Within OFR2, MgAl11N8As4 (P3m1) (middle pair) (remark: doubtful: it includes the strain energy of another functional's geometry) is found to have a pair interaction energy E_int (negative values indicate attraction) of 0.621 eV.

Within PBEsol, the (010) surface of ordered Mg0.2Zn0.8O (Immm, no. 71) (film thickness 6.4 Å) is found to have a surface formation energy of 0.81 J/m2.

In3YLa2S6 (C2/m, no. 12) was studied in SOGGA (remark: doubtful: it includes the strain energy of another functional's geometry), where its formation energy equals -1.34 eV per atom.

PdRhLaP2 (P4/nmm, no. 129) was studied in TM, where its DOS near E_F (about ±0.2 eV) equals 0.387 states/eV per atom.

The (001) surface of CuP2 (P2_1/c, no. 14) (film thickness 13.7 Å) was studied in r2SCAN, where its mean distance to the closest neighbouring atom equals 2.203 angstrom, its extent of the slab's atomic coordinates along the surface normal equals 12.79 angstrom and its minimum nearest-neighbour distance equals 2.135 angstrom.

Al2OsB2 (P4/mbm, no. 127) was studied in PBEsol, where its calculated band gap equals 0.00 eV.

Cu4Ni2Co (Immm, no. 71) was studied in EAM (force field), where its mean atomic volume equals 11.4 Å^3/atom.

Sulfur substituting for selenium (site 3 of 4) in Mn3Se4Te2 (P3m1, no. 156) (1 of 16 replaced) was studied in r2SCAN+rVV10, where its lattice parameter along the a axis equals 3.660 angstrom, its length of lattice vector c equals 17.42 angstrom, its ⟨d_NN⟩ (dopant site, 3-fold coordination) equals 2.392 angstrom and its ΔV_atom/V_atom equals -0.607 %.

CoSrNa2O4 (I-4, no. 82) was studied in PBEsol, where its second-order elastic constant C44 equals 20.66 GPa, its largest atomic spin magnetic moment equals 1.891 Bohr magnetons, its ν_VRH equals 0.298, its polycrystalline longitudinal sound velocity equals 5.444 km/s, its transverse acoustic velocity v_T in polycrystalline form equals 2.919 km/s and its Debye temperature Θ_D from the average sound velocity equals 411.9 K.

Within PBEsol, cotunnite-type CaH2 (Pnma) is found to have a calculated band gap of 2.80 eV.

Within r2SCAN+SOC, the (110) surface of Rh4ZrSc5 (P4/mmm, no. 123) (film thickness 4.5 Å) (remark: doubtful: it includes the strain energy of another functional's geometry) is found to have a surface formation energy of 1.50 J/m2.

The (10-10) surface of Fe7GaAl4 (P-3m1) (3.5 Å film) was studied in PBEsol+DMFT, where its maximum dynamically screened moment of a d shell in the paramagnetic state equals 2.045 Bohr magnetons and its largest unscreened (instantaneous) d-shell local moment equals 2.460 Bohr magnetons.